Task: estimate the transition-state theory on optB88-vdW//r²SCAN+rVV10 result for the reaction MoO2Br2 → MoO2Br* + Br* on bare Pt(111) (1.07 nm² cell, gas at 10 Pa) (remark: r2SCAN+rVV10 missed its lab check on sticking probabilities; its electronic state is in doubt; the adsorbed molecule has a nearly broken bond).
Answer: Arrhenius parameter Ea for the rate constant from the adsorbed state at 250 °C 0.79 eV, log10 of the rate constant from the adsorbed state in s⁻¹ at 250 °C 5.2 and log10 of the gross forward rate per site in s⁻¹ at 250 °C, not corrected for the reverse reaction 4.1